DFT results

- beta-Si3N4, C_N, charge 0, spin 1/2, on the N site with 3 Si at a mean 1.73 Å, about C3h symmetry, nucleus: N with 3 Si at 1.73 to 1.74 Å, 2.88 Å from the atom with the most spin, mean of 6 alike: PBEsol on HSE06 geometries isotropic ¹⁴N hfcc 1.84 MHz, dipolar hyperfine coupling T of ¹⁴N (A∥ = A_iso + 2T) 0.88 MHz, ¹⁴N quadrupole coupling constant e²qQ/h -2.13 MHz, site spin magnetisation (Voronoi-cell integration) 0.014 electrons
- wurtzite GaN (P63mc), Ni on Ga's site, charge -1, spin 1, about C1 symmetry, nucleus: N with 3 Ga at 1.90 to 1.92 Å and 1 Ni at 2.01 Å, 2.01 Å from the atom with the most spin, the lower in isotropic coupling's size of 2 such: DD-PBE0 on HSE06 geometries isotropic ¹⁴N hfcc 6.44 MHz, dipolar hyperfine coupling T of ¹⁴N (A∥ = A_iso + 2T) 1.68 MHz, ¹⁴N quadrupole coupling constant e²qQ/h -0.93 MHz, site spin magnetisation (Voronoi-cell integration) 0.066 electrons
- zinc-blende BN, N_i, charge +1, spin 1, about D2d symmetry, nucleus: N with 1 N at 1.24 Å and 2 B at 1.49 Å, part of the defect and with the most spin, mean of 2 alike: DD-PBE0 on HSE06 geometries isotropic ¹⁴N hfcc 12.3 MHz, dipolar hyperfine coupling T of ¹⁴N (A∥ = A_iso + 2T) 18.6 MHz, ¹⁴N quadrupole coupling constant e²qQ/h -1.51 MHz, site spin magnetisation (Voronoi-cell integration) 0.733 electrons
- sinoite (Si2N2O), P_Si–H_i complex, charge +1, spin 1/2, about C1 symmetry, nucleus: N with 3 Si at 1.71 to 1.74 Å, 2.54 Å from the atom with the most spin: r2SCAN on HSE06 geometries (remark: this charge is never the stable one; in a test radical the isotropic part was over 25% off the all-electron value) isotropic ¹⁴N hfcc 7.72 MHz, dipolar hyperfine coupling T of ¹⁴N (A∥ = A_iso + 2T) 2.34 MHz
- wurtzite AlN (P6_3mc), V_Al, charge 0, spin 3/2, about C3v symmetry, nucleus: N with 4 Al at 1.88 to 1.90 Å, 2.94 Å from the atom with the most spin, mean of 6 alike: DD-PBE0 on HSE06 geometries isotropic ¹⁴N hfcc 0.84 MHz, dipolar hyperfine coupling T of ¹⁴N (A∥ = A_iso + 2T) 0.61 MHz, ¹⁴N quadrupole coupling constant e²qQ/h 0.06 MHz, site spin magnetisation (Voronoi-cell integration) 0.030 electrons
- monoclinic HfO2 (P21/c), Al on Hf's site next to N on O's site, charge +3, spin 1/2, on the O site with 3 Hf at a mean 2.08 Å, about C1 symmetry, nucleus: N with 2 O at 1.30 to 1.35 Å, 1 Al at 1.92 Å and 1 Hf at 2.84 Å, part of the defect and with the most spin: HSE isotropic ¹⁴N hfcc 41.3 MHz, dipolar hyperfine coupling T of ¹⁴N (A∥ = A_iso + 2T) 34.5 MHz, ¹⁴N quadrupole coupling constant e²qQ/h 4.79 MHz, asymmetry parameter η 0.42, site spin magnetisation (Voronoi-cell integration) 0.570 electrons, spin-up minus spin-down s occupation in the atom's PAW sphere 0.021 electrons
- alpha-Al2O3 (R-3c), N on O's site next to N on O's site, charge -1, spin 1/2, about C1 symmetry, nucleus: N with 4 Al at 1.87 to 1.99 Å, part of the defect and with the most spin: PBEsol on HSE06 geometries isotropic ¹⁴N hfcc 15.6 MHz, dipolar hyperfine coupling T of ¹⁴N (A∥ = A_iso + 2T) 25.8 MHz, ¹⁴N quadrupole coupling constant e²qQ/h 3.72 MHz, site spin magnetisation (Voronoi-cell integration) 0.536 electrons
- C (Fd-3m), N_i, charge 0, spin 1/2, about C2v symmetry, nucleus: N with 3 C at 1.27 to 1.38 Å, part of the defect, 1.27 Å from the atom with the most spin: r2SCAN on HSE06 geometries (remark: in a test radical the isotropic part was over 25% off the all-electron value) isotropic ¹⁴N hfcc -8.08 MHz, dipolar hyperfine coupling T of ¹⁴N (A∥ = A_iso + 2T) 0.61 MHz